crystal & space group & observed & functional & elastic shear modulus [GPa] & Young's modulus (Y) [GPa] \\
\hline
Cu3VTe3Se & No. 160 & - & r2SCAN & 22 & 54 \\
BaMg4Sn2 & P42/mnm & - & r2SCAN & 24 & 60 \\
AgZn2BO4 & No. 121 & - & r2SCAN & 49 & 133 \\
Ca2Cu3SbO6 & No. 167 & - & r2SCAN & 38 & 100 \\
Sc4Ni4Ge7 & I4/mmm & - & r2SCAN & 77 & 192 \\
SrCa2Rh & Pnma & - & r2SCAN & 13 & 33 \\
palladium vanadium oxide PdV2O6 & No. 2 & - & r2SCAN+U & 20 & 51 \\
gallium titanium fluoride GaTiF6 & No. 2 & - & r2SCAN+U & 33 & 72 \\
strontium metagermanate (SrGeO3) & No. 221 & - & r2SCAN & 136 & 331 \\
strontium tantalum oxide Sr3Ta4O12 & No. 204 & - & r2SCAN & 112 & 281 \\
Ta-Re compound Ta2Re & No. 164 & - & r2SCAN & 108 & 284 \\
manganese zinc nitride Mn2ZnN & No. 63 & - & r2SCAN & 86 & 202 \\
CaTeO3 & R-3 & - & r2SCAN & 21 & 56 \\
chalcopyrite zinc germanium diarsenide & - & - & r2SCAN+rVV10 & 44 & 110 \\
Cu2CdSnSe3S & No. 8 & - & r2SCAN+rVV10 & 22 & 60 \\
Nb4MoSe2S2 & No. 12 & - & r2SCAN & 57 & 150 \\
calcium metavanadate (CaV2O6) & No. 60 & - & r2SCAN & 54 & 139 \\
titanium rhodium arsenide TiRhAs & No. 62 & - & r2SCAN & 82 & 216 \\
calcium lanthanum aluminum oxide CaLaAlO4 & No. 63 & - & r2SCAN & 97 & 244 \\
PrAg2Sn2 & I4/mmm & - & r2SCAN+rVV10 & 29 & 78 \\
potassium tetrasilicate wadeite & - & K2Si4O9 (amorphous): shear modulus = 19.35 GPa, Young's modulus = 48 GPa & r2SCAN+rVV10 & 64 & 160 \\
zinc metavanadate (ZnV2O6) & No. 60 & - & r2SCAN+U & 62 & 166 \\
Ti-Ni compound Ti6Ni7 & No. 139 & - & r2SCAN & 51 & 139 \\
Sc4AsTe3 & No. 221 & - & r2SCAN & 40 & 101 \\
cobalt scandium telluride CoScTe & No. 216 & - & r2SCAN+rVV10 & 76 & 190 \\
MgHfPd & P4/nmm & - & r2SCAN & 46 & 118 \\
MgB2O4 & Pbcn & - & r2SCAN+rVV10 & 26 & 71 \\
Co-In-Sn compound Co3InSn2 & No. 191 & - & r2SCAN+rVV10 & 68 & 172 \\
Dy4AsS3 & No. 221 & - & r2SCAN & 57 & 144 \\
nickel manganese telluride Ni2MnTe3 & No. 194 & - & r2SCAN+rVV10 & 31 & 80 \\
Hf2Ge3Si & Pmma & - & r2SCAN & 81 & 200 \\
Fe-Sn compound Fe6Sn23 & No. 225 & - & r2SCAN & 24 & 63 \\